Computed values

L21 AuCuZn2, compare: structure by DFT (PBEsol) => band gap calculated with the PBEsol functional 0.00 eV
HfNTa2 in P4/nmm, #129, compare: mixture by DFT (PBEsol) => band gap calculated with the PBEsol functional 0.00 eV
L12 titanium trialuminide in Pm-3m, #221, compare: structure by DFT (PBEsol) => band gap calculated with the PBEsol functional 0.00 eV; vs experiment: TiAl3 (phase not stated): band gap = 0 eV (metallic, no gap)
ordered Mg0.6Hg0.4Se in I-4m2, #119, compare: mixture by DFT (PBEsol) => band gap calculated with the PBEsol functional 0.57 eV
hexagonal magnesium boron nitride, compare: mixture by DFT (PBEsol) => band gap calculated with the PBEsol functional 1.31 eV
Au2Hf in I4/mmm, #139, compare: elements by DFT (PBEsol) => band gap calculated with the PBEsol functional 0.00 eV
ordered TiGe0.5Si0.5 in P2_1/m, #11, compare: elements by DFT (PBEsol) => band gap calculated with the PBEsol functional 0.00 eV
CaO4Rh2 in Pnma, #62, compare: elements by DFT (PBEsol) => band gap calculated with the PBEsol functional 0.77 eV
BCoTa in Pmmn, #59, compare: elements by DFT (PBEsol) => band gap calculated with the PBEsol functional 0.00 eV
BaCuBi in P63/mmc, compare: mixture by DFT (PBEsol) => band gap calculated with the PBEsol functional 0.00 eV
SbSe4Te in P2/m, #10, compare: mixture by DFT (PBEsol) => band gap calculated with the PBEsol functional 0.00 eV
LaCu2In in Fm-3m, compare: mixture by DFT (PBEsol) => band gap calculated with the PBEsol functional 0.00 eV